A Hf-on-Si substitution next to interstitial F in α-quartz SiO₂ in P3₂21, trigonal (net spin 0 μB at charge +1 and 1 μB at charge 0, in a metastable form at charge +1) was studied in HSE06 (remark: the same atoms are lower as another defect; such energies were too low in their lab check), where its vertical emission energy for radiative electron capture at charge state +1 equals 2.84 eV and its E_opt (vertical), hole photoionization to the valence band from charge +1 equals 4.98 eV.

Within r2SCAN ΔSCF, an In atom (neighbours O at 2.13, 2.17, 2.17 and 2.22 Å; H at 1.79 Å; nearest metal In at 3.25 Å; 1.79 Å from the defect) at an O vacancy holding one H (charge -1; as H on metal; the missing O was bonded to 2 In, 1 Ga and 1 Zn; nearest metals Ga at 2.1 Å, In at 2.1 Å, Zn at 2.5 Å, In at 2.5 Å and In at 3.6 Å) in amorphous In-Ga-Zn oxide (In:Ga:Zn = 3:2:1) (remark: not checked against measurements; a learned potential made the glass; metals trap two of the electrons, and in HSE06 such forms are almost never as stable as charge +1; includes a lasting rearrangement of the glass; without the cell's charged background, about 0.2 eV higher per unit of positive charge) is found to have an In 3d binding energy relative to the average for indium in the defect-free film of -0.25 eV.

Within RPBE//rev-vdW-DF2, RhCl(CO)₂* → Rh(CO)₂* + Cl* on Rh-precovered Al/Rh-terminated RhAl(110) (15.8 Rh/nm²) (1.01 nm² cell) is found to have an Ea,app (from the gas-phase reactant) of -2.20 eV.

Within PBEsol on r2SCAN geometries, Mn migration by the vacancy mechanism in Mo3Al in Pm-3n (on Mo's site, paired with a vacancy of Mo, rich limits set by the pure elements or spontaneous vacancies, ignoring other compounds) (remark: the same calculation in r2SCAN missed its lab check; an upper bound; diffusion in real samples may be far faster) is found to have an activation energy of diffusion with equilibrium vacancies, Mo-rich of 6.33 eV and an activation energy of diffusion with equilibrium vacancies, Al-rich of 6.01 eV.

An O atom (bonded to H and O; accepting an H bond from N, donating an H bond to O) of intact adsorbed H2O2 on amino-functionalized (001) facet of monoclinic-phase HfO₂, carrying 3.8 NH₂ bridges and 3.8 OH bridges per nm² (coverage 0.95 per nm²) was studied in r2SCAN ΔSCF on r2SCAN+rVV10 geometries (remark: not checked against measurements; the surface is metastable, as it has a lower form), where its ΔEIS(O 1s) relative to O bonded to H and O in gaseous H₂O₂ equals -0.22 eV.

Within r²SCAN, InN in P6₃mc, hexagonal (wurtzite structure, in shear on (0001) along [2-1-10], other stresses relaxed) is found to have a Cauchy shear stress τ under 21% shear deformation of 8.45 GPa, a Cauchy shear stress τ under 24.5% shear deformation of 8.97 GPa, a Cauchy shear stress τ under 28% shear deformation of 9.05 GPa, a Cauchy shear stress τ under 29.8% shear deformation of 8.93 GPa and a Cauchy shear stress τ under 31.5% shear deformation of 8.60 GPa.

The removal of one surface atom as CF2(g) on diamond(111), with one H on each top C atom, after adsorbing 2.3 HF per nm² (0.88 nm² cell) was studied in r2SCAN+rVV10 (remark: not checked against measurements; a rebuilt layer, which a real surface needn't reach; an upper bound), where its minimum removal energy over the sites sampled, any ligands coming from the surface equals 5.98 eV.

Within r²SCAN, an O atom (bonded to 1 Ga and 2 Zn; 2.83 Å from the defect) at an O vacancy holding one H (charge +1; as H on metal; the missing O was bonded to 2 Ga and 1 Zn; nearest metals Ga at 1.8 Å, Ga at 1.9 Å, Zn at 2.6 Å, Zn at 2.9 Å and Ga at 3.3 Å) in non-crystalline Ga-Zn oxide of metal composition Ga:Zn = 1:1 (remark: not checked against measurements; a learned potential made the glass; without the cell's charged background, about 0.2 eV higher per unit of positive charge; with the core hole its sign may differ) is found to have an initial-state O 1s binding energy relative to the average for oxygen in the defect-free film of -0.38 eV and an O 1s binding energy shift in the initial-state approximation, relative to the same atom without the defect of -0.05 eV.

Within RPBE//r2SCAN+rVV10, the reaction 1/2 I2(g) → I(surface) on rearranged form of bare C54-TiSi2(001), after adsorbing 7.7 I per nm² (1.57 nm² cell) (remark: not checked against measurements; a rebuilt layer, which a real surface needn't reach) is found to have a cumulative average reaction energy up to this coverage, starting from zero of -0.98 eV and a ΔEr averaged over the coverage interval starting at 5.1 nm⁻² and ending at this coverage of 0.10 eV.

Within HSE06, V_O + N near the interface of a-Al₂O₃ on bixbyite In₂O₃(001) (7.3 Å into the bixbyite In2O3 from interface 1) (remark: one site in one model; the defect moves or rebonds away from this site) is found to have a M_tot (spin) for charge state +5 of 0.00 μB, a shortest bond distance from the N atom, to a neighbouring O, charge state +5 of 1.227 Å and an IAO atomic charge of N for the defect in charge state +5 of 0.37 e.

Within r2SCAN+rVV10, a single adatom of Co on Ta(110) with one quarter of its top-layer sites taken by Bi (remark: this method missed its lab check on metal adatoms; the adatom is metastable, as it's lower once it enters or rearranges the surface; probably depends on the cell's size; functionals disagree on its spin; the added element's arrangement is assumed) is found to have an Ead, free-atom reference (negative for exothermic adsorption) of -4.095 eV.

Within rev-vdW-DF2, the reaction RhCl(CO)2* → RhCl(CO)* + CO* on Rh(211) precovered with 7.5 CH3 per nm² (1.07 nm² cell) (remark: this method missed its lab check on clean surfaces' barriers; the layer rearranges into a higher form than its reference, and a lower one may exist) is found to have an activation energy from the adsorbed reactant of 0.45 eV, an Ea,app (from the gas-phase reactant) of -1.53 eV and a transition-state energy relative to that on the clean surface, both referenced to the gas phase of 2.81 eV.